Computed values

crystal & symmetry & theory & result \\
\hline
NiFe$_{3}$Sn$_{2}$(PO$_{4}$)$_{6}$ & R3 & r²SCAN+U & first-neighbor distance r(P–O) 1.49 Å; first-neighbor distance r(Fe–O) 1.89 Å; first-neighbor distance r(Ni–O) 1.98 Å; first-neighbor distance r(Sn–O) 2.07 Å \\
As$_{2}$K$_{3}$Lu & Ibam & r²SCAN+rVV10 & energy above the hull (EAH) 13 meV/atom; E$_{coh}$ 3.12 eV per atom; calculated density 3.52 g cm⁻³ \\
Hf2TiIn3 & Cmmm & DFT (r2SCAN) & first-neighbor distance r(Hf–Ti) 3.04 Å; distance between nearest indium atoms 3.04 Å \\
SmTeI & Pmmn & r²SCAN+rVV10 & effective mass of holes in the a direction 0.30 m_e; hole effective mass along [010] 0.59 m_e; m$_{h}$* along c 22 m_e \\
Pd$_{4}$AuSn & C2/m & DFT (r2SCAN) & resistivity–mean free path product along the worst axis 13.5 ×10⁻¹⁶ Ω m² \\
Y$_{2}$PdPt$_{4}$Ga$_{3}$ & P-4m2 & DFT (r2SCAN) & Fermi-level density of states 0.37 per eV per atom \\
NaLiTa2S4 & P-3m1 & r²SCAN shifted to the HSE06 gap & long-wavelength refractive index 3.18; ion-clamped dielectric constant 10.1; refractive index at a wavelength of 589 nm 4.56; double refraction at long wavelengths 0.719; refractive-index anisotropy at 589 nm 2.252; E$_{onset}$ (direct absorption, α = 1/μm) 2.05 eV \\
CaCu$_{2}$Zn$_{10}$ & Fmmm & DFT (r2SCAN) & Fermi-level density of states 0.36 per eV per atom \\
MgFe3Rh4 & R-3m & DFT (r2SCAN) & Mg atomic magnetic moment μ(Mg) -0.05 μB \\
Ca$_{3}$MgCu & P2$_{1}$/m & DFT (r2SCAN) & elastic modulus c$_{46}$ 5.6 GPa \\
PdPtCuIn & Pmmm & DFT (r2SCAN) & elastic modulus c$_{44}$ 81.1 GPa; elastic modulus c$_{55}$ 78.9 GPa; elastic modulus c$_{66}$ 85.8 GPa \\
FrGaH$_{3}$ & C2/m & DFT (r2SCAN) & n(Ga 4s) per atom summed over filled states 1.0; centroid of the occupied Ga 4s PDOS (E$_{VBM}$ = 0) -6.18 eV; n(Ga 4p) per atom summed over filled states 2.3; centroid of the occupied Ga 4p PDOS (E$_{VBM}$ = 0) -1.61 eV; n(H 1s) per atom summed over filled states 1.2; centroid of the occupied H 1s PDOS (E$_{VBM}$ = 0) -2.61 eV \\
YPtZn & Pnma & DFT (r2SCAN) & modulus of rigidity 30.0 GPa; elastic modulus 82.6 GPa; Poisson ratio (ν) 0.38; calculated density 9.98 g cm⁻³; bulk modulus (K) 112 GPa; universal anisotropy index A^U 1.5 \\
SrPdZn & P6$_{3}$/mmc & DFT (r2SCAN) & mean atomic volume 23.9 Å^3/atom \\
Ba5Sn2As & I4/mcm & DFT (r2SCAN) & net spin magnetisation including spin-orbit coupling 0.99 μB per formula unit \\
CaPt$_{6}$B$_{3}$ & Cm & DFT (r2SCAN) & N(E$_{F}$) including spin-orbit coupling 0.29 per eV per atom; SOC-corrected cohesive energy 5.60 eV per atom \\